{"compound": "orthorhombic CaY3Se4", "space_group": "Cmmm", "method": "r²SCAN", "volume-normalized absorption cross section of a small nanosphere in water (400–700 nm) [μm²/μm³]": 39, "volume-normalized absorption cross section of a small nanosphere in water (700–1350 nm) [μm²/μm³]": 13}
{"compound": "tetragonal Nb2WB2", "space_group": "P4/mbm", "method": "r²SCAN", "volume-normalized absorption cross section of a small nanosphere in water (400–700 nm) [μm²/μm³]": 11, "volume-normalized absorption cross section of a small nanosphere in water (700–1350 nm) [μm²/μm³]": 4.0}
{"compound": "trigonal Mn2AlO6", "space_group": "P-31m", "method": "r2SCAN+U", "volume-normalized absorption cross section of a small nanosphere in water (400–700 nm) [μm²/μm³]": 5.7, "volume-normalized absorption cross section of a small nanosphere in water (700–1350 nm) [μm²/μm³]": 6.5}
{"compound": "orthorhombic Hf2ZrSe", "space_group": "Cmcm", "method": "r²SCAN", "volume-normalized absorption cross section of a small nanosphere in water (400–700 nm) [μm²/μm³]": 14, "volume-normalized absorption cross section of a small nanosphere in water (700–1350 nm) [μm²/μm³]": 4.3}
{"compound": "Hf2PdZn3", "space_group": "P6/mmm", "method": "r²SCAN", "volume-normalized absorption cross section of a small nanosphere in water (400–700 nm) [μm²/μm³]": 18, "volume-normalized absorption cross section of a small nanosphere in water (700–1350 nm) [μm²/μm³]": 5.9}
{"compound": "orthorhombic ScZn2In", "space_group": "Amm2", "method": "r²SCAN", "volume-normalized absorption cross section of a small nanosphere in water (400–700 nm) [μm²/μm³]": 15, "volume-normalized absorption cross section of a small nanosphere in water (700–1350 nm) [μm²/μm³]": 4.5}
{"compound": "cubic TcTeS", "space_group": "F-43m", "method": "r²SCAN", "volume-normalized absorption cross section of a small nanosphere in water (400–700 nm) [μm²/μm³]": 9.0, "volume-normalized absorption cross section of a small nanosphere in water (700–1350 nm) [μm²/μm³]": 2.6}
{"compound": "Mg3Pt12Zn", "space_group": "P4/mmm", "method": "r²SCAN", "volume-normalized absorption cross section of a small nanosphere in water (400–700 nm) [μm²/μm³]": 14, "volume-normalized absorption cross section of a small nanosphere in water (700–1350 nm) [μm²/μm³]": 3.8}